When an Al_Zr + V_O complex at the (100)-plane 180° domain wall in Pca2₁ orthorhombic ZrO2 (with the tetragonal pattern reversed and the polar layers in register, charge +1, defect at (0, 0, 0) and (0.25, -0.25, 0.25) of the non-polar parent's cell, 3-fold O site, one defect per 51 Å² of wall) is calculated with PBEsol on r2SCAN+rVV10 geometries (remark: not checked against measurements; the defect changes its form as the wall passes; a layer can be half reversed, so the wall's places are only nominal; uncorrected for its images' field, which can attract the wall), the energy of attraction between the defect and the domain wall (negative if they repel) is 0.952 eV. When Sr_Hf at the 180° domain wall on (010) in polar orthorhombic HfO2 (space group Pca2_1) (with the tetragonal pattern kept and the polar layers in register, charge -2, defect at (0, 0, 0) of the non-polar parent's cell, one defect per 53 Å² of wall) is calculated with LDA on r2SCAN+rVV10 geometries (remark: not checked against measurements; the wall slides freely from some places; uncorrected for its images' field, which can attract the wall), the energy of attraction between the defect and the domain wall (negative if they repel) is 0.262 eV. When N_O at the 180° domain wall on (010) in polar orthorhombic HfO2 (space group Pca2_1) (with the tetragonal pattern reversed and the polar layers in register, which is locally Pbca, at +1% biaxial strain across the polar axis, charge -1, defect at (0.25, 0.25, 0.25) of the non-polar parent's cell, 4-fold O site, one defect per 53 Å² of wall) is calculated with r2SCAN on r2SCAN+rVV10 geometries (remark: not checked against measurements; uncorrected for its images' field, which can attract the wall), the energy of attraction between the defect and the domain wall (negative if they repel) is 0.029 eV and the absolute difference in defect energy between the two domains is 0.000 eV. We ran LDA on r2SCAN+rVV10 geometries on Zr_Hf at the 180° domain wall on (010) in polar orthorhombic HfO2 (space group Pca2_1) (with the tetragonal pattern reversed and the polar layers in register, which is locally Pbca, at +1% biaxial strain across the polar axis, charge 0, defect at (0, 0, 0) of the non-polar parent's cell, one defect per 53 Å² of wall) (remark: not checked against measurements) and found that its energy of attraction between the defect and the domain wall (negative if they repel) is 0.002 eV and its absolute difference in defect energy between the two domains is 0.000 eV. When Al_Hf at the 180° domain wall on (010) in polar orthorhombic Hf0.5Zr0.5O2 (space group Pca2_1) (with the tetragonal pattern reversed and the polar layers in register, which is locally Pbca, cations ordered in planes that alternate along c, at +1% biaxial strain across the polar axis, charge -1, defect at (0, 0, 0) of the non-polar parent's cell, one defect per 53 Å² of wall) is calculated with PBEsol on r2SCAN+rVV10 geometries (remark: not checked against measurements; uncorrected for its images' field, which can attract the wall), the energy of attraction between the defect and the domain wall (negative if they repel) is 0.001 eV and the absolute difference in defect energy between the two domains is 0.000 eV. When La_Hf at the 180° domain wall on (010) in polar orthorhombic HfO2 (space group Pca2_1) (with the tetragonal pattern kept and the polar layers in register, charge -1, defect at (0, 0, 0) of the non-polar parent's cell, one defect per 106 Å² of wall) is calculated with HSE06 on r2SCAN+rVV10 geometries (remark: not checked against measurements; uncorrected for its images' field, which can attract the wall), the energy of attraction between the defect and the domain wall (negative if they repel) is 0.197 eV and the absolute difference in defect energy between the two domains is 0.004 eV. We ran HSE06 on r2SCAN+rVV10 geometries on a missing O atom at the 180° domain boundary on (10-10) in wurtzite-phase ZnO (the zigzag inversion boundary IDB*, charge 0, one defect per 101 Å² of wall) (remark: not checked against measurements) and found that its energy of attraction between the defect and the domain wall (negative if they repel) is 0.074 eV and its absolute difference in defect energy between the two domains is 0.000 eV. We ran r2SCAN on r2SCAN+rVV10 geometries on the Zr_Nb defect at the (11-20) 180° domain wall in R3c LiNbO3 (the Y wall, charge -1, defect at (0.5, 0.5, 0.5) of the non-polar parent's rhombohedral cell, one defect per 82 Å² of wall) (remark: not checked against measurements; uncorrected for its images' field, which can attract the wall) and found that its energy of attraction between the defect and the domain wall (negative if they repel) is 0.106 eV and its absolute difference in defect energy between the two domains is 0.001 eV. When Zr in place of Ti at the 180° domain wall on (100) in tetragonal BaTiO3 (with a and b clamped to SrTiO3, charge 0, defect at (0.5, 0.5, 0.5) of the non-polar parent's cell, one defect per 65 Å² of wall) is calculated with PBEsol on r2SCAN+rVV10 geometries (remark: not checked against measurements), the energy of attraction between the defect and the domain wall (negative if they repel) is 0.026 eV and the absolute difference in defect energy between the two domains is 0.000 eV. We ran HSE06 on r2SCAN+rVV10 geometries on C substituting for N at the 180° domain wall on (21-30) in wurtzite AlN (an IDB* with a kink every 2½ cells, whose step moves those kinks, at +2% biaxial strain across the polar axis, charge -1, one defect per 82 Å² of wall) (remark: not checked against measurements; uncorrected for its images' field, which can attract the wall) and found that its energy of attraction between the defect and the domain wall (negative if they repel) is 0.011 eV and its absolute difference in defect energy between the two domains is 0.000 eV. We ran r2SCAN on r2SCAN+rVV10 geometries on Al in place of Hf paired with a vacancy of O at the 180° domain wall on (010) in polar orthorhombic (Pca21) HfO2 (with the tetragonal pattern kept and the polar layers in register, charge +1, defect at (0, 0, 0) and (-0.25, -0.25, -0.25) of the non-polar parent's cell, 3-fold O site, one defect per 53 Å² of wall) (remark: not checked against measurements; the defect partly reverses its neighbours; the wall slides freely from some places; uncorrected for its images' field, which can attract the wall) and found that its energy of attraction between the defect and the domain wall (negative if they repel) is 0.886 eV. We ran LDA on r2SCAN+rVV10 geometries on Fe_Ti substitutional defect at the 180° DW on (100) in tetragonal PbTiO3 (with a and b clamped to SrTiO3, charge -1, defect at (0.5, 0.5, 0.5) of the non-polar parent's cell, one defect per 65 Å² of wall) (remark: not checked against measurements; uncorrected for its images' field, which can attract the wall) and found that its energy of attraction between the defect and the domain wall (negative if they repel) is 0.054 eV and its absolute difference in defect energy between the two domains is 0.002 eV.